Computed values

At the DFT-PBEsol level, ordered NaBr0.5Cl0.5 in P4/mmm, tetragonal shows a volume of 24.2 Å³/atom.

At the HSE06+D3(BJ) level, HfSn2S6 in R-3, rhombohedral (at a pressure of 1.5 GPa) shows a calculated smallest direct gap of 1.785 eV.

At the DFT (LDA) level, Mg2HgZnTeSe3 in Pmm2 shows a formation energy of -0.73 eV/atom.

According to rVV10, InGaTe3 in Cmc21, orthorhombic has a formation energy of -0.24 eV/atom.

According to DFT-r2SCAN, GaAl2N3 in Immm, orthorhombic (remark: without LO-TO splitting) has a highest zone-center phonon frequency of 674 cm-1.

According to DFT-r2SCAN, Mg2Sc2MoWO8 in C2/m, monoclinic (remark: not the ground state) has a calculated band gap of 0.82 eV.

At the HISS+SOC level, WH in P63/mmc, hexagonal ((0001) plane strained biaxially by -3%) shows a lowest optical phonon at the zone centre (negative if imaginary) of 156.8 cm⁻¹.

At the DFT-HSE06 level, CoAlGe in P4/nmm, tetragonal ((110) plane strained biaxially by +1%) shows a net magnetic moment of 0.26 μB/atom.

At the DD-RSH-CAM level, Sr3CdS4 in Pm-3m, cubic shows a calculated smallest direct gap of 1.284 eV.

According to PET-MAD-S 1.6 (machine-learned potential), Ga2Al2As3Sb in Fmm2, orthorhombic has a lowest optical phonon at the zone centre (negative if imaginary) of 80.74 cm⁻¹, a mean lattice thermal conductivity at 300 K of 26.81 W/(m K) and a mean lattice thermal conductivity at 300 K with a single isotope of each element of 27.29 W/(m K).

At the DFT-r2SCAN level, LaAgTe in P4/nmm, tetragonal ([100] axis strained uniaxially by +1.5%) (remark: without LO-TO splitting) shows a highest zone-center phonon frequency of 138 cm-1.

According to PET-MAD-S 1.6 (machine-learned potential), BaSrAg in I4mm has a formation energy of -0.18 eV/atom.

According to MACE-MPA-0 (machine-learned potential), YCo2Ge2 in I4/mmm, tetragonal has a lowest optical phonon at the zone centre (negative if imaginary) of 102.1 cm⁻¹.

At the PBEsol+DMFT level, KRhSe2 in R-3m shows a calculated band gap of 1.16 eV.

According to PET-OMat-S (machine-learned potential), Cd7S3SeTe3 in R3m, rhombohedral has a bulk modulus of 42 GPa.

At the DFT-PBEsol level, V3Mo2 in Fmmm shows a density of states within about 0.4 eV of the Fermi level of 1.036 states/eV per atom and a highest zone-centre vibration of the computed cell of 295.7 cm⁻¹.

At the DFT-PBEsol level, LuCuO2 in R-3m, rhombohedral shows a shear modulus (Hill average) of 36.99 GPa, a Young's modulus (Hill average) of 101.6 GPa, an elastic constant C11 of 195.3 GPa, an elastic constant C12 of 67.24 GPa and an elastic constant C13 of 102.4 GPa.

At the GW (G0W0@PBEsol) level, Ba4Se3SI4 in C2, monoclinic shows a calculated band gap of 2.35 eV.

At the rev-vdW-DF2 level, Nb4Ru in R-3m shows a density of states within about 0.4 eV of the Fermi level of 0.695 states/eV per atom.

At the vdW-DF-cx level, Hf2SnNbSe8 in P3m1 (remark: doubtful: it includes the strain energy of another functional's geometry) shows a formation energy of -0.94 eV/atom.

At the PBEsol+D3 level, LiMgSeI in R3m, rhombohedral shows a volume of 27.4 Å³/atom.

At the DFT-PBEsol level, TiV4W in F-43m, cubic ((001) plane strained biaxially by +1%) shows a volume of 14.1 Å³/atom.

At the evGW0@PBEsol level, K4PtP2S8 in P-1, triclinic shows a calculated smallest direct gap of 4.003 eV.

At the DFT-PBEsol level, Hg4MnSe2Te3 in Imm2, orthorhombic (remark: not the ground state; without LO-TO splitting) shows a highest zone-center phonon frequency of 198 cm-1.

At the DFT-HSE06 level, NaCdIrH6 in F-43m, cubic (at a pressure of 7.5 GPa) shows a lowest optical phonon at the zone centre (negative if imaginary) of 98.67 cm⁻¹.

At the DFT-HSE06 level, SnGeSi in P-3m1, trigonal ([11-20], [1-100] shear strain component = +5.4%) shows a lowest optical phonon at the zone centre (negative if imaginary) of 43.86 cm⁻¹.

According to DFT-HSE06, Ag2GaBSeS3 in P1, triclinic has a calculated band gap of 2.55 eV.

According to DFT-PBEsol, Sc3PdGa2 in P4/mmm, tetragonal (remark: without LO-TO splitting) has a highest zone-center phonon frequency of 255 cm-1.

According to r2SCAN+rVV10, Y2Cu6B in Fm-3m, cubic has a volume of 14.6 Å³/atom.

At the DFT-HSE06 level, Hf2Ir in P4/mmm (remark: doubtful: it includes the strain energy of another functional's geometry) shows a formation energy of -0.66 eV/atom.

According to RPA@r2SCAN, ZrSiO4 in I-4m2, tetragonal has a formation energy of -3.06 eV/atom. As measured, ZrSiO4 (phase not stated) has a formation enthalpy of -2034.7 kJ/mol (298 K).

At the DFT-r2SCAN level, SrAgCuSi2 in F222, orthorhombic shows a density of states within about 0.4 eV of the Fermi level of 0.315 states/eV per atom.